Simulation summary

TaNbGe (Pnma), (001) surface, 4.2 Å film / r2SCAN meta-GGA / γ_surf: 2.27 J/m^2
TiMo2VS8 (P3m1, No. 156) / rVV10 / DOS near EF (about ±0.4 eV): 0.255 states/eV per atom / spin polarization near the Fermi level: -19.76 % / maximum atom-resolved spin moment: 0.816 μ_B
In3Al2NP4 (Cm, No. 8) / HSE06 hybrid DFT / calculated largest energy gap near the Fermi level: 0.827 eV / calculated HOMO-LUMO energy gap ΔEHL: 0.827 eV
SrAg5Se4 (Immm, No. 71) / HSE06 hybrid DFT / calculated bandgap: 0.00 eV
ordered Sn0.3125Ge0.3125Si0.375 (P1, No. 1), V_Ge (q = 0) (site 2 of 5), 32 atoms/cell / HSE06 hybrid DFT / calculated HOMO-LUMO energy gap ΔEHL: 0.000 eV
gallium monochloride (GaCl) (C2/m, No. 12), isolated sheet, 4-layer stack / DFT-LDA / E_vac − E_CBM: 4.44 eV
Hf3VZn8 (Cm, No. 8), Al_Zn (site 2 of 4), sublattice concentration 1/24 / r2SCAN meta-GGA / DOS near EF (about ±0.4 eV): 0.472 states/eV per atom / spin polarization near the Fermi level: -7.54 % / cell spin magnetic moment: 4.453 μ_B / maximum atom-resolved spin moment: 2.652 μ_B
Hf3ZrS2Se6 (P3m1), P substituting for S (site 1 of 2), 1 in 8 / MACE-MPA-0+D3(BJ) (machine-learned potential) / substitutional energy: 2.20 eV
MgInAlTe4 (I-4, No. 82), Ga_In, sublattice concentration 1/5 / HSE06 hybrid DFT / calculated largest energy gap near the Fermi level: 2.214 eV / calculated HOMO-LUMO energy gap ΔEHL: 2.214 eV
LiCrBr4 (P2/m, No. 10), isolated sheet, 2-layer stack / HISS / net spin moment: 0.50 μB/atom
InAl3P3As (Cm, No. 8), V_As (q = 0), 48-atom supercell, referenced to the pure elements / PET-OMat-S (machine-learned potential) / E_f: 3.77 eV
VCo4Ga3 (I4/mmm, No. 139) / r2SCAN meta-GGA / net spin moment: 0.31 μB/atom